Simulation summary

Q: What does PBE give for a two-dimensional structure of SnTiS4 (biaxial in-plane strain ε = +2.4%)?
A: The elastic strain energy is 9.586 meV/atom and the avg. in-plane σ_2D (tension > 0) is 1.760 N/m.

Q: What does PBEsol+D3 give for ordered Cd0.25Zn0.75O [Cm] (biaxially strained by +3.6% in the (001) plane, cell otherwise fixed)?
A: The elastic strain energy is 27.09 meV/atom and the avg. in-plane stress (+ = tension) is 8.742 GPa.

Task: estimate the PBE result for ordered Mg0.5Cd0.5SnO3 [R3] ((11-20) in-plane biaxial strain of -0.75%).
Answer: elastic strain energy 1.117 meV/atom and avg. in-plane stress (+ = tension) -1.679 GPa

Task: estimate the PET-OMat-S+D3(BJ) (machine-learned potential) result for W4S7Se [P3m1] (+1.6% biaxial strain in the (0001) plane).
Answer: elastic strain energy 7.439 meV/atom and avg. in-plane stress (+ = tension) 4.074 GPa